Simulation summary

F_1 on Ag(110)
functional: r²SCAN+rVV10
distance to the nearest Ag atom (at the easiest hop's saddle): 2.35 Å
height above the clean surface's outermost atom (at the easiest hop's saddle): 0.91 Å
Bader charge (at the easiest hop's saddle): -0.75 e
magnitude of its Hirshfeld spin moment (at the easiest hop's saddle): 0.00 μB